{"formula": "gaseous Ti(OiPr)⁻", "case": "triplet, anion of: isopropoxotitanium", "xc": "ωB97M-V//ωB97X-D3(BJ)", "remark": "the singlet is spin-contaminated, so the true gap is probably about twice this", "singlet–triplet electronic energy gap (E_S − E_T) [eV]": 0.40}
{"formula": "elementary step CH3N* + * → CH3* + N* on Ru(10-11)", "xc": "harmonic transition-state theory on RPBE//rev-vdW-DF2", "decadic logarithm of the forward rate coefficient in s⁻¹ at 200 °C": -4.5, "decadic logarithm of the forward rate coefficient in s⁻¹ at 300 °C": -1.3, "decadic logarithm of the forward rate coefficient in s⁻¹ at 400 °C": 1.0, "log10 of the backward rate constant in site⁻¹ s⁻¹ at 300 °C and unit coverages": -2.4}
{"formula": "amorphous InGaZnO_x (In/Ga/Zn molar ratio 10/1/1)", "case": "O atom (neighbours Ga at 1.85 Å (which has 4 O), In at 2.04 Å (5 O), In at 2.22 Å (5 O); 2.87 Å from the defect) at an O vacancy (charge +2; the missing O was bonded to 3 In; nearest metals In at 2.3 Å, In at 2.5 Å, In at 3.0 Å, In at 3.2 Å and In at 3.5 Å)", "xc": "r2SCAN with half a core hole", "remark": "such values missed their lab check; a learned potential made the glass", "O K-edge XAS onset shift vs. the same atom in the defect-free structure [eV]": -0.60, "defect-induced shift of the same atom's O K-edge absorption centroid [eV]": -0.06}
{"formula": "a free-standing (011) film of 16 cation layers cut from monoclinic (P21/c) HfO2", "case": "bare", "xc": "r2SCAN+rVV10", "remark": "not checked against measurements", "effective coordination number (ECN) in cation layer 1 from the surface, top and bottom averaged": 5.3, "effective coordination number (ECN) in cation layer 2 from the surface, top and bottom averaged": 6.4, "effective coordination number (ECN) in cation layer 3 from the surface, top and bottom averaged": 6.8, "effective coordination number (ECN) in cation layer 4 from the surface, top and bottom averaged": 6.8, "effective coordination number (ECN) in cation layer 5 from the surface, top and bottom averaged": 6.8, "effective coordination number (ECN) in cation layer 6 from the surface, top and bottom averaged": 6.8}